First-principles data

InSr3P3 (Pnma, #62) was studied in r2SCAN+rVV10, averaged at 300 K, where its direction-averaged hole mass equals 0.63 m0. Within DFT (r2SCAN), Hf5ZrC4 (C2/m) is found to have an electron-phonon resistivity at 300 K of 86 micro-ohm cm. Within r2SCAN, for the best-conducting or the mean polarisation, Ag7Pt5 (P-3m1, #164) (remark: above a zero of ε1 at 5.94 eV that is too damped to count) is found to have a lowest plasmon resonance energy (max-conductivity or avg. polarization) of 23.04 eV. Al2GaFe5 (I4/mmm, #139) was studied in r2SCAN+DMFT at 600 K with a fixed double counting, where its relative resistivity variation (assumed scattering rate 1/τ → 0.1/τ) equals 23 %, its DMFT power factor in the paramagnetic state at 600 K equals 3.7 μW/(cm K²) and its κel (DMFT, PM phase, T = 600 K) equals 10.6 W/mK.